Crystal  Space group  System  Theory  Remark  Result
TaCuAl  P-62m  -  DFT-LDA  -  density of states within about 0.2 eV of the Fermi energy 0.550 states/eV per atom
FePt2Ni  P4/mmm  -0.75% strain applied along the [001] axis  rev-vdW-DF2  -  density of states within about 0.2 eV of the Fermi energy 0.954 states/eV per atom; mean Fermi speed 3.042 10⁵ m/s; spin polarization near E_F -56.67 %; maximum local spin moment 3.088 μB; strain-induced change in total energy 0.422 meV/atom; σ_uniaxial (tensile > 0) -1.270 GPa
CuSnS3  R-3  -0.75% strain applied along the [0001] axis  optB88-vdW  -  density of states within about 0.2 eV of the Fermi energy 0.709 states/eV per atom
ScPdAg  Cmcm  in the ScPdZn lattice  WC  -  density of states within about 0.2 eV of the Fermi energy 0.590 states/eV per atom
Ca2Pt3Cu  R-3m  -  HSE  -  density of states within about 0.2 eV of the Fermi energy 0.421 states/eV per atom; arithmetic mean of the Voigt and Reuss shear moduli 51.69 GPa; Young's modulus (Voigt–Reuss–Hill average) 135.6 GPa; single-crystal elastic constant C11 211.0 GPa; single-crystal elastic constant C12 92.09 GPa; single-crystal elastic constant C13 69.85 GPa
YIr2Ga2  I4/mmm  -  GGA-PBEsol  -  density of states within about 0.2 eV of the Fermi energy 0.473 states/eV per atom
AgCuAl4  P3m1  -  HSE03  doubtful  density of states within about 0.2 eV of the Fermi energy 0.249 states/eV per atom
AlCdPt2In2  P-4m2  -  r²SCAN  -  density of states within about 0.2 eV of the Fermi energy 0.352 states/eV per atom
SrPd2GeP  I4mm  -  r2SCAN-L  -  density of states within about 0.2 eV of the Fermi energy 0.452 states/eV per atom
SrAg2SnSi  I4mm  -  GGA-PBEsol  -  density of states within about 0.2 eV of the Fermi energy 0.314 states/eV per atom; arithmetic mean of the Voigt and Reuss shear moduli 32.22 GPa; Young's modulus (Voigt–Reuss–Hill average) 83.94 GPa; single-crystal elastic constant C11 120.4 GPa; single-crystal elastic constant C12 26.92 GPa; single-crystal elastic constant C13 58.00 GPa
Ti2As  I4/mmm  -  MS2  -  density of states within about 0.2 eV of the Fermi energy 0.661 states/eV per atom
Sc3Au2Cu  P4/mmm  -  DFT-LDA  -  density of states within about 0.2 eV of the Fermi energy 0.779 states/eV per atom